DFT results

HSE06's gap, shifted by Allen-Heine-Cardona theory (r2SCAN) and a learned potential's expansion (of a structure that only it relaxed) run on full-Heusler Fe2TaAl [Fm-3m] finished: renormalised energy gap at room temperature based on r2SCAN phonons = 1.74 eV